* Mg2Ga2S5 [P-3m1], neutral S-on-Ga antisite, 36-atom cell, from the pure elements: rVV10 formation energy 3.28 eV